{"formula": "A15 Nb₃Ge", "case": "antimony-for-germanium substitution, doped with 25% antimony", "xc": "WC", "remark": "doubtful", "density of electronic states g(E) within roughly 0.4 eV on either side of the Fermi level [states/eV per atom]": 0.904}
{"formula": "Y₃Pd₄ intermetallic", "sg": "#148", "case": "nickel-for-palladium substitution (site 2 of 3), site fraction 1/16", "xc": "DFT (PBEsol)", "density of electronic states g(E) within roughly 0.4 eV on either side of the Fermi level [states/eV per atom]": 0.518}
{"formula": "MoNbS₂Se₂", "sg": "#156", "case": "neutral antisite niobium on the molybdenum sublattice, supercell of 24 atoms", "xc": "PBEsol+D3(BJ)-ATM+SOC", "remark": "doubtful", "density of electronic states g(E) within roughly 0.4 eV on either side of the Fermi level [states/eV per atom]": 0.507}
{"formula": "CoNi₂Fe₃ intermetallic", "sg": "#156", "xc": "DFT-LDA", "density of electronic states g(E) within roughly 0.4 eV on either side of the Fermi level [states/eV per atom]": 0.991, "spin polarisation in the vicinity of the Fermi level [%]": -40.56, "largest single-site spin moment (m_max) [μ_B]": 2.526}
{"formula": "Heusler LiPd2Ge", "sg": "Fm-3m", "case": "neutral Ge-on-Pd antisite, 32-atom cell", "xc": "optB88-vdW", "density of electronic states g(E) within roughly 0.4 eV on either side of the Fermi level [states/eV per atom]": 0.389}
{"formula": "Zr3O", "sg": "P6322", "case": "neutral O vacancy, 24-atom cell", "xc": "DFT-LDA", "density of electronic states g(E) within roughly 0.4 eV on either side of the Fermi level [states/eV per atom]": 0.768}
{"formula": "Mg₂Ni₃P (magnesium nickel phosphide)", "sg": "#166", "case": "neutral antisite phosphorus on the magnesium sublattice, supercell of 24 atoms", "xc": "DFT (PBEsol)", "density of electronic states g(E) within roughly 0.4 eV on either side of the Fermi level [states/eV per atom]": 0.515}
{"formula": "HfSnSe4", "sg": "P2/m", "xc": "PBE+D3(BJ)", "remark": "doubtful", "density of electronic states g(E) within roughly 0.4 eV on either side of the Fermi level [states/eV per atom]": 0.224}
{"formula": "Li₂Sr intermetallic", "sg": "#227", "xc": "DFT (PBEsol)", "density of electronic states g(E) within roughly 0.4 eV on either side of the Fermi level [states/eV per atom]": 0.794}
{"formula": "Si₂CGe", "sg": "#186", "case": "boron-for-carbon substitution, site fraction 1/8", "xc": "r2SCAN meta-GGA", "density of electronic states g(E) within roughly 0.4 eV on either side of the Fermi level [states/eV per atom]": 0.128}
{"formula": "ZrCl₃ (zirconium chloride)", "sg": "#193", "case": "neutral zirconium monovacancy, supercell of 24 atoms", "xc": "DFT-LDA", "remark": "doubtful: the average over energy may be far from the value at the Fermi level itself, and can even change the other way", "density of electronic states g(E) within roughly 0.4 eV on either side of the Fermi level [states/eV per atom]": 0.017}
{"formula": "pyrite-type PdSe₂", "case": "cobalt-for-palladium substitution, site fraction 1/8", "xc": "DFT (PBE)", "density of electronic states g(E) within roughly 0.4 eV on either side of the Fermi level [states/eV per atom]": 0.592}